Compound, Symmetry, Case, Method, Remark, Result
low quartz (SiO2), -, "complex of Li at an interstitial site and Mg at the Si position, lowest-energy configuration for each charge state", HSE06 hybrid DFT, the spin is unsure; not checked against measurements, E(+1/0) - E_VBM 1.12 eV; pressure coefficient of the (+1/0) charge transition level with respect to the valence band edge 30 meV/GPa; pressure derivative of the (+1/0) level depth below the conduction-band minimum 75 meV/GPa
w-AlN, -, "complex of H at an interstitial site and Sc at the Al position, total magnetic moment 0 μB for q = +1 and 1 μB for q = 0, metastable configuration at q = +1", HSE06 hybrid DFT, one charge is never the lowest (negative U); one vibration describes it poorly; such values missed their lab check, "Huang-Rhys parameter for charge state +1, from the relaxed geometry of charge state 0 18; ħω_eff, charge state q = +1, along the +1/0 configuration coordinate 210 meV; Huang-Rhys parameter for charge state 0, from the relaxed geometry of charge state +1 27; ħω_eff, charge state q = 0, along the +1/0 configuration coordinate 50 meV"
adsorbate-free Si0.5Ge0.5(001)-2×1, -, "band of the antisymmetric Si-H stretch of SiH2 bonded to two Si (one mode per cell) at the reacting site after the step Si2H6(g) → Si2H5* + H* (at the two atoms of one dimer (bare Si and bare Si)), 2.5 nm² supercell", r2SCAN+rVV10, the product may have lower forms, "mean bond length ⟨r⟩ of the stretching bonds 1.489 angstrom; interatomic force constant along the bond axis, from the Cartesian Hessian 16.4 eV/Å²"
a-In-Zn-O (cation ratio In:Zn = 2:1), -, "O atom (bonded to 4 In; 3.55 Å from the defect) at interstitial H (charge -1; as H on metal; nearest metals In at 1.9 Å, In at 2.0 Å, Zn at 2.9 Å, In at 3.1 Å and In at 3.1 Å)", r2SCAN meta-GGA, "not checked against measurements; a learned potential made the glass; usually not the lowest form at this charge; without the cell's charged background, about 0.2 eV higher per unit of positive charge; with the core hole its sign may differ", initial-state ΔBE(O 1s) vs. the O mean in the defect-free film -0.09 eV; initial-state O 1s core-level binding energy shift relative to the same atom in the defect-free structure -0.01 eV
amorphous HfO2 with one added Ag atom, -, "q = +2, EF = Eg/2 above the VBM, average of the lowest-energy sites of all cells", r2SCAN+rVV10 on r2SCAN geometries, not checked against measurements; a learned potential made the glass; charge or spin leaves the guest in some cells; the glass settled further in some cells, E_sol vs. bulk Ag 3.09 eV; solution energy relative to a free Ag atom -0.08 eV
Si2CN4, "Aea2, orthorhombic", Re at the C position, G0W0 from r2SCAN + r2SCAN relaxation energies, "spin-orbit coupling matters here, and is left out; less sure for a partly filled d or f shell; the host's gap may be too narrow; not converged with the cell's size; not checked against measurements", E(+2/+1) - E_VBM 1.35 eV; E(+1/0) - E_VBM 2.74 eV; E(0/−1) - E_VBM 3.29 eV
amorphous InGaZnO_x (In/Ga/Zn molar ratio 2/1/1), -, metal atom (of those within 4 Å) whose 1s level changes most at an O vacancy (charge +2), HSE06 ΔSCF on r2SCAN geometries, "not checked against measurements; a learned potential made the glass; without the cell's charged background, about 0.2 eV higher per unit of positive charge; some sites aren't minima in HSE06; most sites include a lasting rearrangement of the glass", "Zn 2p BE shift vs. the defect-free film's Zn mean (average of 12 Zn sites) 0.36 eV; min. ΔBE(Zn 2p) (12 Zn sites, vs. mean Zn BE of the defect-free film) -0.13 eV; ΔBE(Zn 2p) relative to the Zn mean in the defect-free film (max of 12 Zn sites) 1.06 eV; Zn 2p core-level shift (CLS) averaged over the 3 sites with 3 O as bonded neighbours and referenced to the mean Zn binding energy in the defect-free film 0.73 eV; Zn 2p core-level shift (CLS) averaged over the 8 sites with 4 O as bonded neighbours and referenced to the mean Zn binding energy in the defect-free film 0.24 eV"
HfO2, Pca21, "C on O's site, on the O site with 4 Hf neighbours at a mean 2.18 Å, net spin 0 μB at charge +2 and 1 μB at charge +1, in a metastable form at charge +1", DD-r2SCAN, it has rearranged away from the named sites; such values missed their lab check, "vertical emission energy for radiative electron capture at charge state +2 0.79 eV; vertical electron photoionization energy of the defect in charge state +1 3.20 eV; vertical optical emission energy, defect to valence band, charge +1 before capture 3.68 eV; vertical photoionization energy for hole emission from charge state +2 6.08 eV"
the reaction ScBr3(g) + 5/6 Si3H8(g) → ScSi(s) + 3/2 SiBr2(g) + 10/3 H2(g), -, -, r2SCAN+rVV10//rev-vdW-DF2, "this method missed its lab check, putting depositions too far uphill", "electronic energy of reaction 2.60 eV; free energy change of the reaction at 200 °C, 1 bar of each gas 0.95 eV; free energy change of the reaction at 300 °C, 1 bar of each gas 0.65 eV; free energy change of the reaction at 400 °C, 1 bar of each gas 0.35 eV"
a-In-Ga-O (cation ratio In:Ga = 1:5), -, "O atom (bonded to 1 In and 2 Ga; to 3 Ga without the defect; 3.05 Å from the defect) at an O vacancy (charge +2; the missing O was bonded to 1 In and 2 Ga; nearest metals Ga at 2.1 Å, Ga at 2.4 Å, In at 2.5 Å, Ga at 3.6 Å and Ga at 3.6 Å)", r2SCAN meta-GGA, "not checked against measurements; a learned potential made the glass; includes a lasting rearrangement of the glass; without the cell's charged background, about 0.2 eV higher per unit of positive charge; with the core hole its sign may differ", initial-state ΔBE(O 1s) vs. the O mean in the defect-free film 0.13 eV; initial-state O 1s core-level binding energy shift relative to the same atom in the defect-free structure -0.27 eV
one N atom replacing one O atom in amorphous In-Ga-Zn oxide (In:Ga:Zn atomic ratio 1:1:4), -, "O site with d(O–Ga) = 1.83 Å, d(O–Zn) = 1.98 Å, d(O–In) = 2.05 Å in the defect-free cell", HSE06 (relaxed in HSE06), "a learned potential made the glass; not checked against measurements, and a related check on crystals missed; the RPA puts such levels lower in energy; one site in one model; includes a lasting rearrangement of the glass", E_CBM - E(+1/−1) 0.33 eV
GeS2 in non-crystalline form, -, "reaction S-S + H2O → S-OH + H-S of one molecule with one S-S bond, representative site, S–S bond 2.05 Å, attacked S bound to 1 S and 1 Ge, leaving S bound to 1 S and 1 Ge at 101° to the bond", PBE0-D3(BJ) on r2SCAN+rVV10 geometries, a learned potential made the glass, "calculated HOMO–LUMO gap at Γ of the initial molecule-free cell 3.00 eV; calculated Γ-point electronic gap of the cell in the initial state (molecule in place, not yet reacted) 3.01 eV; calculated supercell band gap at Γ in the product state 3.07 eV"
MgO, "Fm-3m, cubic", "O self-interstitial, spin state with total moment 1 μB for defect charge +1 and 0 μB for defect charge 0", r2SCAN + one-dimensional multiphonon theory with HSE06 coupling, "from an extrapolated curve; other routes probably dominate; such values missed their lab check badly, and real capture can be far faster", "direct multiphonon-emission cross section for valence-band hole capture at 300 K, q = 0 1.1e-19 cm²"
solution-phase equilibrium [Ru(C2HO4)(H2O)5]⁺ ⇄ [Ru(C2O4)(H2O)4] + H⁺ + H2O (solvent: water), -, "ligand, in any protonation state: oxalate", ωB97M-V/SMD//B3LYP-D4 with 12 explicit outer waters, this method missed its lab check; the method's mean absolute error on like measurements is 1.6 log units, acidity constant pK_a at 25 °C 0.9; ΔG° of reaction at 25 °C 5.1 kJ mol⁻¹
an extra F atom in amorphous Ru72B28, -, "mean over cells, without zero-point energy", r2SCAN meta-GGA, "not checked against measurements; a most stable site has a host atom moved to another place, and a lower one may have been missed; a site's energy may be too low, if the glass itself settled; a learned potential made the glass", "solution energy E_sol at the lowest-energy site (per atom, referenced to F2 gas) -0.82 eV"
a-HfO2 on a-SiO2, -, "O vacancy with added 2 F (charge 0; 0.8 Å into the amorphous HfO2 from the interface; nearest its centre are F at 0.9 Å, F at 1.3 Å and Hf at 1.8 Å) in a stack", PBEsol on HSE06 geometries, atoms' shifts narrowly missed their lab check; one small model of the interface; includes a wider rearrangement of the stack, "initial-state Hf 4f binding energy shift due to the defect, for a single atom 1.8 Å from the defect centre 0.51 eV; initial-state Hf 4f binding energy shift due to the defect, for a single atom 2.5 Å from the defect centre -0.17 eV; initial-state O 1s binding energy shift due to the defect, for a single atom 2.6 Å from the defect centre -0.26 eV; change in O 1s binding energy on introducing the defect (initial-state model, single-atom value, 3rd highest among 3 kinds of site 2.9 Å from the defect centre) -0.31 eV; defect-induced O 1s XPS binding energy shift in the initial-state approximation for an atom located 2.9 Å from the center of the defect, ranked 2nd of the 3 types there in descending order of value 0.02 eV; defect-induced O 1s core-level binding energy shift (initial-state approximation, single atom at 2.9 Å from the defect centre, highest-valued of 3 groups there) 0.24 eV"
Si_2O≡Si dangling bond near the Si(001)/SiO2 interface, -, "1.2 Å into the Si from interface 1, total charge 0, reaction: Si-Cl + H2O → Si-OH + HCl", HSE06 hybrid DFT, one path at one site in one model; an end point may not be fully relaxed; not checked against measurements, forward energy barrier 1.29 eV; barrier height for the reverse reaction 0.12 eV; reaction energy (negative = exothermic) 1.17 eV
zinc blende GaN with As on 2.08% of the anion sites, -, "stress-free, Ga48N47As cell", DFT (PBEsol), not checked against measurements, a 4.521 angstrom
CH3F adsorbed on Al-terminated D023-ZrAl3(110), -, -, r2SCAN+rVV10//rev-vdW-DF2, the same calculation in rev-vdW-DF2 missed its lab check, "surface binding energy of the adsorbate, Eb (negative if bound) -0.34 eV; ΔEf (vs. CH4(g), HF(g), H2(g)) 0.86 eV"
the reaction MoCl5* → MoCl4* + Cl* on Mo(321) precovered with 10.8 NH per nm², -, 1.11 nm² cell, RPBE//rev-vdW-DF2, "the saddle has no imaginary mode on a rigid slab; the layer rearranges into a higher form than its reference, and a lower one may exist; the clean surface's value is doubtful", "transition-state energy relative to that on the clean surface, both referenced to the gas phase 3.89 eV"
amorphous In-Zn oxide (In:Zn = 5:1), -, "O atom (bonded to 4 In; 2.73 Å from the defect) at an O vacancy with one H 2.8 Å away (charge -1; as H on metal; the missing O was bonded to 2 In and 1 Zn; the metals nearest to the vacant site are In at 1.8 Å, Zn at 1.9 Å, In at 2.5 Å, Zn at 2.7 Å and In at 3.6 Å)", HSE06 on r2SCAN geometries, "such values missed their lab check; a learned potential made the glass; it may ionize in a larger cell; metals trap two of the electrons, and in HSE06 such forms are almost never as stable as charge +1", ¹⁷O C_Q 2.26 MHz
"fully oxygen-covered TiN(111), with the O adatoms extending the N sublattice and a third of them carrying H", -, "C atom (in C11H24HfN3, which has no bond to the surface; bonded to 3 H and N; one of 6 alike) of reacted HfCp(NMe2)3 (turned into C11H24HfN3 (with H from the slab, with no bond to the surface)), adsorption density 0.62 nm⁻²", r2SCAN ΔSCF on r2SCAN+rVV10 geometries, "not checked against measurements; an idealized termination; other products may be lower; the hole is probably overscreened in this small cell; a charge-transfer final state, so the main line may lie higher", "ΔBE(C 1s) vs. C bonded to 3 H and N in HfCp(NMe2)3(g) (adsorbate-free surface work function added) 0.06 eV; final-state (screening) part of the C 1s shift (relative to C bonded to 3 H and N in gaseous HfCp(NMe2)3, after adding the adsorbate-free surface's work function) -1.35 eV"
Si-I, -, "complex of a substitutional Sn impurity and a substitutional N impurity, spin state with total moment 0 μB for defect charge +1 and 1 μB for defect charge 0", DD-r2SCAN, such values missed their lab check, emission FWHM at 0 K for electron capture in charge state +1 0.05 eV; emission FWHM at 0 K for hole capture in charge state 0 0.19 eV
entrance-channel complex of the gas-phase MoOF4 + Si(OSiH3)3 → MoF4 + Si(O)(OSiH3)3 reaction, -, "doublet; second reactant: a molecular model of an E′ centre, which is a threefold Si with an unpaired electron; surface modeled: silica", ωB97M-V//ωB97X-D3(BJ), not checked against measurements, ΔH_298 with respect to the isolated reactants -17.2 kJ mol⁻¹